Calculated properties

| formula | symmetry | system | method | remark | result |
|---|---|---|---|---|---|
| (110) orthorhombic Zr3GaN surface | Cmcm | 6.4 Å film | HSE06 hybrid DFT | - | work function 3.39 eV |
| trigonal RbKZn2P2 | P-3m1 | - | DFT (PBEsol) | without LO-TO splitting | top optical phonon 323 cm⁻¹ |
| tetragonal Cu2ZnBr4 | P-42m | - | PET-OMat-S+D3(BJ) (machine-learned potential) | - | bulk modulus 31 GPa |
| triclinic MgCd4S3Se2 | P1 | neutral cadmium vacancy defect (VCd) (site 3 of 4), 30-atom cell | r²SCAN0 | - | net spin moment of the cell 2 μB |
| Zr2NbAg | - | (110) film, about 7 Å thick, with Cd for the outermost Ag | r2SCAN meta-GGA | - | work function 4.27 eV |
| TaCr2 | Fd-3m | - | r2SCAN meta-GGA | - | density of states within about 0.4 eV of the Fermi level 0.942 states/eV per atom |
| (101) tetragonal Mn2FeB2 surface | P4/mbm | 5.1 Å film | HSE06 hybrid DFT | doubtful | work function 4.12 eV |
| Pb3CdSSe3 | Cm | (010) surface, 6.3 Å film | r2SCAN meta-GGA | - | ionization potential 4.80 eV |